Within MGGAC, Mg₂CdSn₃O₆ [Cm] is found to have an average electron effective mass of 0.30 m0.
cubic lead zirconate [Pm3̄m] was studied in LDA+U, where its average electron effective mass equals 0.27 m0.